Calculated properties

r2SCAN+U gives MnVO4 (space group Cmcm) a ΔH_f of -2.2 eV/atom.
r2SCAN+rVV10 predicts that Sr3InO (space group Pm-3m) has a modulus of elasticity in shear of 31 GPa and a Young's modulus of 74 GPa.